First-principles data

gaseous Nb(SiMe3)F4, name: tetrafluoro(trimethylsilyl)niobium by ωB97X-D3(BJ) → max. bond angle F-Nb-Si 113 degrees